DFT results

calcite-type TiBO3, neutral vacant O site (VO), 40-atom simulation cell by PBEsol → average DOS within approximately ±0.4 eV of the Fermi level 0.513 states/eV per atom, spin polarization near EF 96.36 %, net spin magnetization integrated over the cell 8 Bohr magnetons, highest spin magnetic moment among all atomic sites 0.824 Bohr magnetons
cubic Cu6NbO8 (Fm-3m) by PBEsol → average DOS within approximately ±0.4 eV of the Fermi level 0.541 states/eV per atom
cubic WS3 (Pm-3m) by r²SCAN → average volume per atom 25.3 Å^3/atom
Cd4ZnSTe4 (Cm), As substituting for Te (site 2 of 4), 1 in 12 by HSE06 → ΔE_sub 1.91 eV
Ga6PAs2Sb3 (P1), Te substituting for Sb (site 3 of 3), 1 in 6 by TPSS (remark: doubtful: it includes the strain energy of another functional's geometry) → ΔE_sub -0.04 eV
ZnBi2O6 (P-31m), neutral Zn-on-Bi antisite, 27-atom cell, from the pure elements by r²SCAN → formation energy E_f 3.51 eV
monoclinic Hf3N4 (C2/m), (001) face, film thickness 10.8 Å by HSE06 → theoretical band gap 2.69 eV; vs experimental value: bulk Hf3N4 (cubic Th3P4 type, I-43d): band gap = 1.8 eV (nearly direct; spectroscopy combined with theory, soft X-ray spectroscopy)
monoclinic MnPt2Cu6 (C2/m), (100) face, film thickness 10.5 Å by PBEsol+DMFT (remark: not the ground state) → largest paramagnetic-state d-shell local moment at long times 3.640 Bohr magnetons, maximum instantaneous local moment of a d shell 3.774 Bohr magnetons
double perovskite La2NiRuO6, (010) face, film thickness 11.3 Å by PBEsol (remark: doubtful) → work function 4.41 eV
tetragonal TaPt8 (I4/mmm), (001) face, film thickness 3.9 Å by HSE06 → work function 5.46 eV
MoRu6, (001) film, about 12 Å thick ({210} on the underlying cubic axes), with Co for the outermost Ru by r²SCAN → total magnetic moment per atom 0.25 μ_B/atom
MgSiO3 post-perovskite (Cmcm), (110) surface, 5.2 Å film by PBEsol → CBM depth below vacuum 3.25 eV
orthorhombic Ta2O5 (Cmmm), substitutional Sn impurity at the Ta site (SnTa), 1 out of 8 by revTPSS (remark: doubtful: it includes the strain energy of another functional's geometry) → ΔE_sub 5.60 eV
rhombohedral Ag3Bi3ZrS8 (R-3m), neutral antisite Ag on the Bi sublattice (AgBi), 30-atom host supercell, chemical potentials taken from the elemental phases by PBEsol → formation energy E_f 1.41 eV
tetragonal CaZnIn5 (P4/mmm), substitutional Sn impurity at the Zn site (SnZn), 1 out of 4 by r2SCAN+D3(BJ) → ΔE_sub 0.53 eV
rhombohedral NiSnF6 (R-3) by PBEsol+U → highest spin magnetic moment among all atomic sites 1.850 Bohr magnetons
tetragonal Mg14AgIn (P4/mmm), neutral vacant Mg site (VMg) (site 4 of 5), 32-atom host supercell, chemical potentials taken from the elemental phases by r2SCAN-L (remark: doubtful: it includes the strain energy of another functional's geometry) → formation energy E_f 0.96 eV
FeTa2S6 (C2/m) by HSE06 → total magnetic moment per atom 0.22 μ_B/atom
tetragonal NbVCu2Ge4 (P4mm), neutral interstitial H atom (H_{i}), 32-atom host supercell, chemical potentials taken from the elemental phases by TPSS (remark: doubtful: it includes the strain energy of another functional's geometry) → formation energy E_f 0.78 eV
trigonal Ca6Sb5P (P31m) by LDA → E_form -0.98 eV atom⁻¹
Zn4Si3GeO12 (R3) by SCAN+rVV10 → electron band mass 0.32 mₑ
trigonal RuIr2Co2 (P-3m1), (10-10) face, film thickness 4.6 Å by PBEsol+SOC → work function 4.81 eV
triclinic Ta8Nb2C5 (P-1), substitutional Hf impurity at the Ta site (HfTa) (site 1 of 4), 1 out of 16 by MS-PBEl → average DOS within approximately ±0.4 eV of the Fermi level 0.322 states/eV per atom
NbOBr2, In substituting for Nb in a sheet, 1 in 8 by LDA → valence band maximum below the vacuum level 5.49 eV
tetragonal Ca5Au4In (P4/mmm), (101) face, film thickness 10.5 Å by HSE12s → average DOS within approximately ±0.2 eV of the Fermi level 0.526 states/eV per atom
orthorhombic Nb5Bi (Cmmm) by PBEsol → average volume per atom 18.5 Å^3/atom
monoclinic SnGeBi4Se8 (Cm), two-dimensional (2D) nanosheet, 1L by HSEsol → theoretical band gap 0.19 eV
rhombohedral Zr2Ti2NbN5 (R3m), neutral antisite Zr on the Nb sublattice (ZrNb), 40-atom host supercell, chemical potentials taken from the elemental phases by PBEsol (remark: doubtful: the cells may differ in a second way, such as a distortion that only some of them made, so their differences needn't come from the stated change) → formation energy E_f -1.41 eV
cubic ZrRuFeSn (F-43m) by HSE06 → theoretical max. energy gap near EF 1.274 eV, theoretical energy gap between occupied and unoccupied states 1.274 eV
ZrPdHg2 (P4/mmm) by r²SCAN (remark: doubtful: two programs disagree under PBEsol) → E_mix (ref. ZrHg and PdHg, both P4/mmm) 48.89 meV per atom
tetragonal ZrTa3C4 (I4/mmm), neutral vacant Ta site (VTa) (site 2 of 2), 32-atom simulation cell by HSE06 → average DOS within approximately ±0.4 eV of the Fermi level 0.187 states/eV per atom
hexagonal TiCuAl (P-6m2), (11-20) face, film thickness 6.3 Å by HSEsol → theoretical band gap 0.00 eV